Simulation summary

r2SCAN predicts that hexagonal BaVSe3 (ε_biax = +2% in the (0001) plane) has a near-Fermi-level density of states (DOS, window half-width ≈ 0.2 eV) of 0.544 states/eV per atom, a near-EF spin polarization of 89.36 % and a largest local magnetic moment (spin contribution) of 1.556 μB. MACE-MPA-0 (machine-learned potential) predicts that Ga2AlSb3 (gallium aluminum antimonide) (space group P3m1, trigonal) has a volume per atom of 29.8 Å³ per atom. MACE-MPA-0 (machine-learned potential) gives GeSc2Se2Te2 (space group I-4m2) (+0.75% biaxial strain in the (001) plane) a strain energy per atom of 1.242 meV per atom and a mean biaxial stress (tension positive) of 0.976 GPa. PET-OMAD-S (machine-learned potential) predicts that Hf4CN3 (space group C2/m, monoclinic) (C2/m ordered phase, 42% dissimilar pairs) has a volume per atom of 11.6 Å³ per atom.